Computed values

According to RPBE, Ta2O5 in Cmmm has a lowest q = 0 optical phonon frequency ν_opt (minus sign if imaginary) of -86.96 cm^-1.

According to GFN1-xTB (tight binding), GaAlP2 in P3m1 (-1.6% uniaxial strain along [0001]) has a lowest q = 0 optical phonon frequency ν_opt (minus sign if imaginary) of 80.46 cm^-1.

According to DFT (PBE), CdHgSeTe in P3m1 has a lowest q = 0 optical phonon frequency ν_opt (minus sign if imaginary) of 22.54 cm^-1.

According to DFT (PBEsol), SbGaS2Te in Imm2 has a lowest q = 0 optical phonon frequency ν_opt (minus sign if imaginary) of -132.7 cm^-1.